Crystal, System, Theory, Result
N-terminated (10-11) surface of epsilon-phase TaN containing one Sc-on-Ta point defect at a depth of 0.6 Å, -, rev-vdW-DF2, height h of Sc above the top atoms of the bare surface -0.41 Å; off-site relaxation distance of scandium 0.17 Å; Sc–N nearest-neighbour distance 2.07 Å; Sc–Ta nearest-neighbour distance 2.91 Å; net Bader charge of Sc 1.62 e; max. host atom displacement 0.10 Å
substitutional Sc at the Pt site 4.0 Å below the Si-terminated PtSi(011) surface, lattice constants ordered b < a < c, rev-vdW-DF2, height h of Sc above the top atoms of the bare surface -3.53 Å; off-site relaxation distance of scandium 0.50 Å; Sc–Si nearest-neighbour distance 2.59 Å; Sc–Pt nearest-neighbour distance 2.76 Å; net Bader charge of Sc 1.39 e; max. host atom displacement 0.37 Å
Sc_Nb in the outermost atomic layer of Nb(110), -, rev-vdW-DF2, height h of Sc above the top atoms of the bare surface 0.33 Å; off-site relaxation distance of scandium 0.33 Å; Sc–Nb nearest-neighbour distance 2.99 Å; net Bader charge of Sc 1.02 e; max. host atom displacement 0.13 Å
Si-terminated tetragonal WSi2(112) surface with one Si atom at 2.5 Å depth replaced by Sc, -, rev-vdW-DF2, height h of Sc above the top atoms of the bare surface -2.45 Å; off-site relaxation distance of scandium 0.14 Å; Sc–Si nearest-neighbour distance 2.62 Å; Sc–W nearest-neighbour distance 2.70 Å; net Bader charge of Sc 1.26 e; max. host atom displacement 0.54 Å